DFT results

r²SCAN predicts that the Mössbauer hyperfine parameters of 151Eu in monoclinic W3Eu2O12 (#15) has an isomer shift against EuF3 (Eu) of 1.5 mm/s. r2SCAN+rVV10 predicts that monoclinic C15H15BrO3 (#4) has a mean electron mass of 9.50 electron masses. r2SCAN+U predicts that monoclinic MoScSr2O6 (#14) has a bulk modulus of 161 GPa. HSE predicts that trigonal VSrLiF6 (#163) has a computed band gap of 3.7 eV. r²SCAN predicts that Mn5Si3 (I4/mcm) has a shear modulus of 71.7 GPa, a Young's modulus of 179 GPa, a Poisson ratio of 0.25, a density of 5.91 g/cm³, a hydrostatic bulk modulus of 118 GPa and a universal anisotropy index of 1.1. As measured, Mn5Si3 (P63/mcm) has a density of 6.02 g/cm³ (X-ray). r2SCAN+rVV10 gives monoclinic C16H16N6O8 (#5) a mean Bader basin volume (C) of 9.2 Å³, a mean Bader basin volume (H) of 4.7 Å³, a mean Bader basin volume (O) of 16.2 Å³ and a mean Bader basin volume (N) of 11.1 Å³. HSE gives tetragonal AuRbBr2Cl (#139) a computed least direct gap of 0.65 eV, a computed band gap with spin-orbit coupling of 0.57 eV and a computed least direct gap with spin-orbit coupling of 0.62 eV. r²SCAN predicts that trigonal Nb3Sr2KO9 (#164) has an electrons per atom (filled shells, K 3p) of 5.9, a band centre from the Fermi level (filled shells, K 3p) of -14.69 eV, an electrons per atom (filled shells, Nb 4d) of 2.8, a band centre from the Fermi level (filled shells, Nb 4d) of -5.82 eV, an electrons per atom (filled shells, O 2p) of 5.0 and a band centre from the Fermi level (filled shells, O 2p) of -5.63 eV.